Crystal, Case, Method, Remark, "Energy change from the stoichiometric interface (relative to F2 at 0 K, uncorrected) [eV per F added]"
wurtzite-phase Al0.67Sc0.33N (0001) layer between two grounded Ti-terminated TiN (111) contacts, "8 cation planes thick, ordered alloy with zigzag chains of the rarer cation, rock-salt TiN strained to fit the film, single domain, with 1/3 F added for each outermost cation at its top interface, polarized away from the top interface", RPBE on r²SCAN+rVV10 geometries, not checked against measurements; the electrode is strained by up to 5.6%; an interface reacted; includes any change in the interface's reconstruction, -2.58
"w-Al0.67Sc0.33N(0001) capacitor (Pt(111) electrodes, shorted, V = 0)", "8 cation planes thick, ordered alloy with zigzag chains of the rarer cation, fcc Pt strained to fit the film, single domain, with 1/3 F added for each outermost cation at its top interface, polarized away from the top interface", PBEsol on r²SCAN+rVV10 geometries, not checked against measurements; an interface reacted; includes any change in the interface's reconstruction, -2.21